Calculated properties

- gas-phase dipolar dissociation e⁻ + OsCl → Os⁺ + Cl⁻ + e⁻: PBE0-D3(BJ)//ωB97X-D3(BJ) (remark: not checked against measurements; includes a large, rough spin-orbit shift) Eth (thermochemical, 0 K) 8.39 eV
- gas-phase dissociative ionization e⁻ + ZnHMe → ZnH + CH3⁺ + 2 e⁻: CCSD(T)//ωB97X-D3(BJ) (remark: not checked against measurements) Eth (thermochemical, 0 K) 13.04 eV
- gas-phase dissociative electron attachment e⁻ + ScCl3(NHMe2) → ScCl2(NHMe2) + Cl⁻: r2SCAN-D4//ωB97X-D3(BJ) (remark: not checked against measurements) Eth (thermochemical, 0 K) 1.85 eV
- the gas-phase ion-pair formation e⁻ + Pt(MeCp)Me → PtMe⁻ + MeCp⁺ + e⁻: PBE0-D3(BJ)//ωB97X-D3(BJ) (remark: not checked against measurements; a ground state's spin is unsure) Eth (thermochemical, 0 K) 8.92 eV
- the gas-phase ion-pair formation e⁻ + FeF(CO)4 → Fe(CO)4⁺ + F⁻ + e⁻: B2GP-PLYP-D3(BJ)//ωB97X-D3(BJ) (remark: not checked against measurements; a ground state's spin is unsure) Eth (thermochemical, 0 K) 7.97 eV
- the gas-phase dissociative ionization e⁻ + AlCl2(NH2) → AlCl(NH2) + Cl⁺ + 2 e⁻: B2GP-PLYP-D3(BJ)//ωB97X-D3(BJ) (remark: not checked against measurements) Eth (thermochemical, 0 K) 17.92 eV
- ZnH⁺ formation from gas-phase ZnHBr (e⁻ + ZnHBr → ZnH⁺ + Br + 2e⁻): B2GP-PLYP-D3(BJ)//ωB97X-D3(BJ) (remark: not checked against measurements) Eth (thermochemical, 0 K) 11.90 eV
- dissociation of an isolated TaOF molecule into TaF and O⁻ upon capture of a free electron: B2GP-PLYP-D3(BJ)//ωB97X-D3(BJ) (remark: not checked against measurements; spin-contaminated) Eth (thermochemical, 0 K) 6.64 eV
- CClI⁺ formation from gas-phase CClBrI (e⁻ + CClBrI → CClI⁺ + Br + 2e⁻): ωB97M-V//ωB97X-D3(BJ) (remark: not checked against measurements) Eth (thermochemical, 0 K) 10.90 eV
- gas-phase dissociative electron attachment e⁻ + SiMe(OSiH3) → Si(OSiH3)⁻ + CH3: r2SCAN-D4//ωB97X-D3(BJ) (remark: not checked against measurements) Eth (thermochemical, 0 K) 1.97 eV
- gas-phase dissociative electron attachment e⁻ + RhMe(CO) → Rh(CO)⁻ + CH3: ωB97M-V//ωB97X-D3(BJ) (remark: not checked against measurements) Eth (thermochemical, 0 K) 1.27 eV
- the gas-phase dissociative electron attachment e⁻ + Hf(CF3)Cl3 → Hf(CF3)Cl2⁻ + Cl: B2GP-PLYP-D3(BJ)//ωB97X-D3(BJ) (remark: not checked against measurements) Eth (thermochemical, 0 K) 3.90 eV